compound	space group	functional	remark	bulk elastic modulus [GPa]
Co3CuAl4	P4/mmm	SevenNet-0 (machine-learned potential)	-	152
sodium silver bismuth chloride (NaAg2BiCl6)	R3	PET-OMat-S (machine-learned potential)	-	25
Cd2Zn3S4Se	R3m	Stillinger-Weber (force field)	-	78
scandium nickel rhodium boride (Sc2Ni3Rh3B4)	Cmmm	PET-OMat-S (machine-learned potential)	-	211
scandium aluminum nitride (ScAl5N6)	P3m1	PET-OMAD-S (machine-learned potential)	-	182
silver cadmium indium selenide (AgCd2InSe4)	I-42m	PET-MAD-S 1.6 (machine-learned potential)	-	47
ordered Ba0.5Ca0.5Au	P4/mmm	PBEsol	-	46
Li2InAlSeS3	Cm	PET-MAD-S 1.6 (machine-learned potential)	-	45
Zr2Pt intermetallic	Immm	PBEsol	-	151
TiRh2Zn intermetallic	Pmmm	PBEsol	-	210
BaRhO6I	P312	PBEsol	-	99
Y2AgAu3In2	P-4m2	PBEsol	-	102
aluminum indium nitride (AlIn2N3)	Imm2	r2SCAN	-	161
lutetium scandium cobalt carbide (LuSc2Co3C6)	C2	MACE-MPA-0 (machine-learned potential)	-	183
In5AlAs2Sb4	P3m1	MACE-MPA-0 (machine-learned potential)	-	43
TiTa4	R-3m	HISS	-	193
Al3P2As	Pmm2	GFN1-xTB (tight binding)	-	70
Ba3SrBi2In2S10	Cm	PET-OMat-S+D3(BJ) (machine-learned potential)	-	44
GeC2O4	C2/c	LDA	-	17
CrGaNbVO8	Cm	SevenNet-0 (machine-learned potential)	-	85
AlCdPt2In2 intermetallic	P-4m2	PET-OMAD-S (machine-learned potential)	-	105
ScSbS2	P1	PET-MAD-S 1.6 (machine-learned potential)	doubtful	34
ordered YTe0.5S0.5	R3m	PBEsol	-	83
SrCaMgAsSb	Cmc2_1	PET-OMAD-S (machine-learned potential)	-	38
CuIn4	Pm-3m	PBEsol	-	47
Ba3GeSe5	I4/mcm	MACE-MPA-0+D3(BJ) (machine-learned potential)	-	34
Sc3GaO	Pm-3m	r2SCAN	-	113
Rh4Ni intermetallic	Immm	MACE-MPA-0 (machine-learned potential)	-	267
LaScCu2 intermetallic	P4/mmm	PBEsol	-	75
lithium rhodium antimonide (Li2RhSb)	F-43m	SevenNet-0 (machine-learned potential)	-	87
Zn5S2SeTe2	Cm	SevenNet-0 (machine-learned potential)	-	54
Cu2Al2STe3	C2	PBEsol	-	64